{"formula": "the gas-phase oxidative addition Co(CH2CHCH2)(CO)2 + H2 → CoH2(CH2CHCH2)(CO)2", "xc": "PW6B95-D3(BJ)//ωB97X-D3(BJ)", "remark": "the same calculation in ωB97M-V missed its lab check on activation energies", "298 K enthalpy of the transition structure for elementary step 2 of 2 on the singlet PES relative to infinitely separated reactants [kJ mol⁻¹]": 42.2}
{"formula": "Mo(110), with half a layer of O in threefold hollows (2×1)", "case": "surface Mo atom (bonded to 2 O and 10 Mo, and to O of the adsorbate; 1.1 Å below the adsorbate-free surface's top heavy atom) beside reacted Si(OEt)4 (split into C6H15O3Si (on Mo and O) and C2H5O (on Mo)), coverage 0.89 per nm²", "xc": "r2SCAN on r2SCAN+rVV10 geometries", "remark": "other products may be lower", "Mo Bader charge (ground state) [e]": 0.72, "net Bader charge of the core-ionized molybdenum atom, core-hole charge included [e]": 0.28}
{"formula": "single Sr atom on freestanding 1H-TaS2 monolayer with an S divacancy formed by removing the top and bottom S atoms of one column", "xc": "rev-vdW-DF2", "remark": "not checked against measurements", "E_b for penetration through the sheet, from the landing site [eV]": 3.80}
{"formula": "O atom loss from gas-phase CrOCl2⁻ to give CrCl2⁻", "xc": "ωB97M-V//ωB97X-D3(BJ)", "remark": "not checked against measurements; unsure, as CCSD(T) disagrees", "dissociation energy at 0 K [eV]": 4.90}
{"formula": "SiF2CH3(a) → SiFCH3(a) + F(a) on the Si-terminated (10-12) face of TaSi2", "xc": "harmonic transition-state theory on r2SCAN+rVV10//rev-vdW-DF2", "remark": "the same calculation in rev-vdW-DF2 missed its lab check on barriers; the saddle has no imaginary mode on a rigid slab", "log10 of the forward rate constant in s⁻¹ at 200 °C": 9.0, "log10 of the forward rate constant in s⁻¹ at 300 °C": 9.8, "log10 of the forward rate constant in s⁻¹ at 400 °C": 10.3}
{"formula": "Al3Zr4", "sg": "P6/mmm", "case": "V_Zr center, Zr 2d site", "xc": "PBEsol + defect scattering theory", "remark": "not checked against measurements", "Tr(Δρ_0)/(3c) (c → 0) [μΩ cm per at.%]": 40.4}
{"formula": "disordered RuO2 layer on Ru(0001), with 3.8 OH per nm² (a model of ruthenium's native oxide) versus amorphous SiO2 with 4.1 OH per nm²", "case": "initial uptake of tricarbonyl(trimethylenemethane)ruthenium after the inhibitor acetic acid (100 Pa; a full layer wherever it stays), precursor partial pressure 10 Pa", "xc": "transition-state theory on rev-vdW-DF2//r2SCAN+rVV10 (no better than guessing on published processes)", "remark": "this method missed its lab check on sticking probabilities; first steps on ideal surfaces, not a film's selectivity; one patch of a glass that a learned potential made; the limits are for a further step that takes 1 s or no time; the reference surface relaxed to a lower form; the slab has a lower form; this approach missed its lab check on selectivity; uptake on SiO2 may be too high; uptake on oxidised Ru is rough", "lower-bound estimate of the decadic logarithm of the uptake-rate ratio of oxidised Ru to SiO2 at 150 °C": 1.1, "upper end of the estimated range of log10 of the oxidized Ru to SiO2 uptake rate ratio at 150 °C": 2.4}
{"formula": "vacuum-separated HfO2 (100) slab containing 6 cation planes and constructed from the antipolar orthorhombic structure (space group Pbca)", "case": "nitrogen incorporated at both surfaces, 1 × (2 N replacing 3 O) per side in each 26 Å² surface cell, axes of the 10.0 × 5.2 × 5.0 Å cell", "xc": "PBEsol on r2SCAN+rVV10 geometries", "remark": "not checked against measurements", "surface energy σ (mean of both faces, relative to the crystal and free NH3 and H2O at 0 K) [J/m²]": 4.76, "energy measured from bulk monoclinic (P21/c) and reservoirs of free NH3 and H2O at 0 K [meV per cation]": 1345.1, "energy of the parent bulk crystal relative to the bulk monoclinic (P21/c) phase [meV per cation]": 42.3, "ΔE per 3 O → 2 N substitution (vs. bare film, NH3 in, H2O out, negative if favorable) [eV]": 4.619, "unsigned vacuum potential jump ΔV_vac between opposite faces [eV]": 0.00}
{"formula": "B3 AlSb", "case": "C_Al center", "xc": "HSE06", "remark": "this method missed its lab check on levels", "E_ZPL (electron capture, initial charge +1) [eV]": 1.03}
{"formula": "amorphous oxide of In and Zn in the atomic ratio 1:3", "case": "Zn atom (bonded to 4 O; 2.78 Å from the defect) at an O vacancy holding two H (charge +2; as one H on metal and a hydroxyl; the missing O was bonded to 3 In and 1 Zn; nearest metals Zn at 2.1 Å, In at 2.1 Å, In at 2.2 Å, In at 2.7 Å and Zn at 2.8 Å)", "xc": "HSE06 on r2SCAN geometries", "remark": "such values missed their lab check; a learned potential made the glass", "⁶⁷Zn NMR quadrupolar coupling parameter C_Q [MHz]": 25.4}
{"formula": "two-Si-backed N dangling-bond trap near the Si4O5N2-on-Si(001) interface", "case": "depth 3.7 Å in a-Si4O5N2 from interface 2, Fermi level at the Si valence-band maximum, referenced to H2 molecules", "xc": "r²SCAN", "remark": "one site in one model; not checked against measurements", "formation energy of the defect in charge state -1 relative to the same site passivated by hydrogen [eV]": 2.45}
{"formula": "otherwise H-covered Si(001)-2×1 with rebonded SB steps", "case": "reaction SiH3CH3(g) → SiH3* + CH3* (dissociative adsorption) at two neighbouring rebonded atoms at a step's foot (bare Si and bare Si), 4.73 nm² cell", "xc": "r2SCAN+rVV10", "d(Si–Si) at the TS (bond formed) [angstrom]": 3.18, "R(C-Si) in the transition-state geometry, new bond [angstrom]": 1.99, "R(Si-C) in the transition-state geometry, bond broken [angstrom]": 2.20, "lower bound on ν_imag at the transition state [cm⁻¹]": 337}
{"formula": "dissociative electron capture by gaseous SiF2(NH2)2 to give SiF(NH2)2⁻ and atomic fluorine", "xc": "B2GP-PLYP-D3(BJ)//ωB97X-D3(BJ)", "remark": "not checked against measurements", "minimum energy thermochemically required for the reaction at 0 K [eV]": 5.98}
{"formula": "CuAu-I AlGaAs2", "case": "Cr_Ga center, alloy with ordered site occupancies", "xc": "r²SCAN", "local magnetic moment on the Cr atom in charge state -1, within its PAW sphere [μ_B]": 3.28, "local magnetic moment on the Cr atom in charge state -2, within its PAW sphere [μ_B]": 3.54}
{"formula": "amorphous In-Zn oxide (In:Zn = 1:2)", "case": "O atom (bonded to 1 In and 2 Zn; to 2 In and 2 Zn without the defect; 2.56 Å from the defect) at an O vacancy holding two H (charge 0; as two H on metals; the missing O was bonded to 4 In; nearest metals In at 2.3 Å, In at 2.6 Å, In at 2.6 Å, In at 2.8 Å and Zn at 3.0 Å)", "xc": "r²SCAN", "remark": "not checked against measurements; a learned potential made the glass; with the core hole its sign may differ", "initial-state O 1s core-level binding energy shift relative to the O average in the defect-free film [eV]": -0.40, "change in the atom's initial-state O 1s binding energy on introducing the defect [eV]": -0.43}
{"formula": "non-crystalline SiO2 with 4.1 surface OH groups per square nanometer", "case": "tetrakis(dimethylamido)hafnium adsorbed on a full inhibitor layer of trimethoxy(phenyl)silane (bound by SiPh(OMe)3 + H* → SiC8H11O2* + CH4O; 2.1 per nm²), less one molecule per cell,, A = 1.45 nm² per cell", "xc": "ωB97M-V//r2SCAN+rVV10", "remark": "not checked against measurements; one patch of a glass that a learned potential made; the reference layer relaxed to a lower form; the slab has a lower form", "molecular adsorption energy (negative if bound) [eV]": -1.12}
{"formula": "TiSi2", "sg": "Fddd", "case": "unsupported 1.49-nm-thick nanosheet with (001) faces, made, a < b < c, 7 atomic layers thick", "xc": "r²SCAN", "remark": "this method missed its lab check on elements' work functions", "work function Φ [eV]": 3.63}
{"formula": "one Sc atom on free-standing monolayer h-BN with a four-atom hole (one N and its three neighbours)", "xc": "r2SCAN+rVV10", "remark": "this method missed its lab check", "adsorption energy at the most stable site, relative to the isolated atom (positive = bound) [eV]": 12.19, "E_TS (through-sheet penetration, free atom = 0) [eV]": -12.19, "energy of the Sc atom at its global minimum site, bulk Sc as reference [eV]": -7.99, "energy relative to bulk Sc at the transition state for passing through [eV]": -7.99, "energy change from an adatom on the pristine sheet to the most stable site [eV]": -11.54, "E_TS for penetration vs. adatom on the pristine sheet [eV]": -11.54}
{"formula": "isolated neutral F–Re diatomic system", "case": "lowest-lying state found, unrestricted orbitals", "xc": "scalar-relativistic Hartree-Fock", "remark": "unlike r2SCAN's", "net unpaired electron count at an internuclear distance of 0.7 Å": 2, "net unpaired electron count at an internuclear distance of 1.3 Å": 4, "net unpaired electron count at an internuclear distance of 1.4 Å": 4}
{"formula": "isolated neutral Nb–Bi diatomic system", "case": "lowest-lying state found, unrestricted orbitals", "xc": "scalar-relativistic MP2", "remark": "less sure, as one determinant describes the pair poorly; unlike r2SCAN's", "net unpaired electron count at an internuclear distance of 1.5 Å": 2}
{"formula": "dissociative electron ionisation of isolated CrO2(OH) (products: CrO2, OH⁺, 2 e⁻)", "xc": "CCSD(T)//ωB97X-D3(BJ)", "remark": "not checked against measurements; some of this molecule's thresholds have a large triples correction; spin-contaminated", "minimum energy thermochemically required for the reaction at 0 K [eV]": 17.15}
{"formula": "amorphous phase of In-Ga-Zn-O with 1:4:1 cation stoichiometry", "case": "Zn atom (neighbours O at 1.92, 1.96, 2.03 and 2.28 Å; nearest metal Ga at 2.90 Å), undefected host, quenched structure no. 1", "xc": "r²SCAN", "remark": "not checked against measurements; a learned potential made the glass", "initial-state Zn 1s core-level binding energy shift relative to the Zn average in the defect-free film [eV]": 0.47}
{"formula": "clean (111) surface of copper", "case": "reaction HfCp(NMe2)3 → C11H22HfN3* + H* (by C-H scission; HfCp(NMe2)3 = (cyclopentadienyl)tris(dimethylamido)hafnium) at a full inhibitor layer of 1,3-dimethylimidazol-2-ylidene (bound by IMe → C5H7N2* + ½ H2; 3.4 per nm²), A = 1.48 nm² per cell", "xc": "optB88-vdW//r2SCAN+rVV10", "remark": "not checked against measurements; a product has no bond to the surface, and might desorb; the inhibitors move aside, over an unknown barrier", "reaction energy to the adsorbed products, relative to the separated reactants [eV]": 0.48}
{"formula": "amorphous Si3N4 surface with 4.3 NH2 nm⁻² and 4.3 NH nm⁻²", "case": "reaction EtSH → SEt* + H* (by S-H scission, opening one of the surface's Si-N bonds; EtSH = ethanethiol), A = 1.16 nm² per cell", "xc": "ωB97M-V//r2SCAN+rVV10", "remark": "r2SCAN+rVV10 missed its lab check on barriers; its edge-sharing tetrahedra may be unusually reactive; one patch of a glass that a learned potential made; the slab has a lower form", "E_a from the adsorbed state [eV]": 0.87, "ΔE‡ relative to the separated reactants [eV]": 0.23}
{"formula": "4H-SiC(0001), with one OH on each top Si atom", "case": "ordered monolayer of the silanetriol C12H28O3Si (O-H* + R-Si(OH)3 → O-Si(OH)2R* + H2O, R = dodecyl), molecular coverage 4.88 nm⁻², 2 per periodic cell", "xc": "rev-vdW-DF2", "remark": "not checked against measurements; on the hexagonally stacked one of this polytype's two terraces; the silanes aren't cross-linked", "average reaction energy per adsorbate (uncoated surface and gas as reference, negative = favourable) [eV]": -0.78, "area-normalized reaction energy with respect to the uncoated substrate and the vapor (negative values favorable) [eV/nm²]": -3.8}
{"formula": "gas-phase reaction IrCl(cod) → Ir(cod) + Cl", "case": "cod: 1,5-cyclooctadiene", "xc": "PBE0-D3(BJ)", "remark": "not checked against measurements", "bond dissociation enthalpy (BDE) at 298 K [kJ mol⁻¹]": 451.2, "ΔS_rxn at 298 K and 1 bar [J/(mol K)]": 134}
{"formula": "amorphous phase of In-Ga-Zn-O with 2:3:1 cation stoichiometry", "case": "O atom (neighbours Ga at 1.90 Å (which has 5 O), Ga at 2.01 Å (5 O), In at 2.17 Å (6 O), Ga at 2.19 Å (5 O); 2.4 Å from the defect) at an O vacancy (charge +2; the missing O was bonded to 1 In and 2 Ga; nearest metals In at 2.1 Å, Ga at 2.3 Å, Ga at 2.5 Å, Ga at 2.6 Å and Ga at 3.5 Å)", "xc": "LAK on r2SCAN geometries", "remark": "such values missed their lab check; a learned potential made the glass", "¹⁷O quadrupole coupling constant (C_Q) [MHz]": 4.14, "electric-field-gradient (EFG) asymmetry η": 0.16}
{"formula": "gas-phase reaction Si(CH3)3(N(C(CH3)(NCH3))(CH3)) → Si(CH2)(CH3)(N(C(CH3)(NCH3))(CH3)) + CH4", "xc": "transition-state theory on r2SCAN-D4//PBE0-D3(BJ) with Lindemann falloff", "remark": "the same calculation in ωB97M-V missed its lab check on main-group rates", "log10 k (s⁻¹) at 300 °C in 100 Pa N2": -14.5}
{"formula": "dissociative electron capture by ZrH yielding Zr⁻ + H in the gas phase", "xc": "CCSD(T)//ωB97X-D3(BJ)", "remark": "not checked against measurements; a ground state's spin is unsure; an atom's spin-orbit lowering may be too small", "minimum energy thermochemically required for the reaction at 0 K [eV]": 2.04}
{"formula": "Si0.5Ge0.5(100)-(2×1), with one Cl on each dimer atom", "case": "methylsilane adsorbed, 1.22 nm² cell, gas at 10 Pa", "xc": "transition-state theory on r2SCAN+rVV10", "remark": "not checked against measurements; one random arrangement of the alloy", "log10 of the equilibrium site occupancy (fraction of sites) by the intact molecule at 250 °C, neglecting reactions": -9.0}
{"formula": "amorphous Al2O3 on amorphous SiO2", "case": "O atom (bonded to 3 Al at 1.76 to 1.92 Å; 2.5 Å from the defect's centre; 3.7 Å into the amorphous Al2O3 from the interface) at interstitial H (charge -1; 5.4 Å into the amorphous Al2O3 from the interface) in a stack", "xc": "HSE06 ΔSCF", "remark": "atoms' shifts narrowly missed their lab check; one small model of the interface; includes a wider rearrangement of the stack; atoms move off their sites", "O 1s CLS vs. the same atom with the defect absent [eV]": -1.40}
{"formula": "exchange reaction WF6(g) + SiH(CH3)3(g) → WHF5(g) + SiF(CH3)3(g)", "xc": "ωB97X-D3(BJ)", "first reactant's reacting W–F bond length [angstrom]": 1.84, "W–F Mayer bond order in the first reactant (reacting bond)": 1.09, "Hirshfeld stockholder charge of the first reactant's tungsten atom [e]": 0.99, "R_Si–H (reacting bond in reactant 2) [angstrom]": 1.49, "BO_Mayer(Si–H) of the reacting bond in reactant 2": 0.94, "Hirshfeld charge at the Si center of the second reactant [e]": 0.36}